Computed values

| Formula | Case | Theory | Remark | Initial-state O 1s core-level binding energy shift relative to the O average in the defect-free film [eV] | Initial-state O 1s core-level binding energy shift relative to the same atom in the defect-free structure [eV] |
|---|---|---|---|---|---|
| am-InGaZnO4 | O atom (bonded to 1 In, 2 Ga and 1 Zn; 3.85 Å from the defect) at an O vacancy holding one H (charge +1; as H on metal; the missing O was bonded to 1 In, 1 Ga and 2 Zn; nearest metals Zn at 2.1 Å, Ga at 2.1 Å, In at 2.1 Å, Zn at 2.3 Å and Zn at 3.3 Å) | DFT-r2SCAN | not checked against measurements; a learned potential made the glass; without the cell's charged background, about 0.2 eV higher per unit of positive charge; with the core hole its sign may differ | 0.84 | 0.18 |